DFT results

| compound | space group | functional | result |
|---|---|---|---|
| AuInPtTe₃ | Cmcm | r2SCAN+rVV10 | absorptive part of the interband relative permittivity at 3 eV 14; absorptive part of the interband relative permittivity at 5 eV 5.4 |
| AgBaMgSr | Amm2 | DFT (r2SCAN) | mean Bader charge on barium atoms 1.03 e; mean Bader charge on strontium atoms 1.14 e; mean Bader charge on magnesium atoms -0.25 e; mean Bader charge on silver atoms -1.92 e |
| CrLuO₆Sr₂ | C2/m | r2SCAN+U | 2p orbital population per O atom (occupied states) 5.0; DOS-weighted average of E − E_VBM over occupied O 2p states -2.49 eV |
| Ac₂N₄W | C2/m | r2SCAN shifted to the HSE06 gap | long-wavelength refractive index 2.53; ε∞ 6.39; index of refraction at 589 nm 2.66; optical birefringence (λ → ∞) 0.077; Δn at 589 nm 0.093; Abbe no. 15 |
| C9H20Cl2N2O5Pt | P-1 | hybrid DFT (HSE06) | calculated lowest direct bandgap 4.13 eV; calculated electronic band gap Eg with SOC included 4.10 eV; calculated direct band gap with SOC 4.11 eV |
| Bi₂FeNiTi₂ | I-42d | DFT (r2SCAN) | zz component of the Ni electric-field-gradient tensor in its principal axis system -0.53 ×10²¹ V/m²; Ni quadrupolar asymmetry parameter ηQ 0.00; magnitude of the Ni quadrupole coupling constant 2.10 MHz; highest-frequency Ni NQR line 1.05 MHz; zz component of the Bi electric-field-gradient tensor in its principal axis system -7.25 ×10²¹ V/m²; Bi quadrupolar asymmetry parameter ηQ 0.86 |
| Co₂ScZn₁₀ | Cmcm | DFT (r2SCAN) | DOS at EF 0.52 per eV per atom |
| Mn4FeNi15 | P4/mmm | DFT (r2SCAN) | DOS at EF 0.41 per eV per atom |